Simulation summary

## Hf2PdPt3Au2 in C222
r2SCAN+SOC results
remark: doubtful: it includes the strain energy of another functional's geometry
enthalpy of mixing ΔH_mix from the I4/mmm end members HfPd2Au and HfPt2Au: -9.086 meV per atom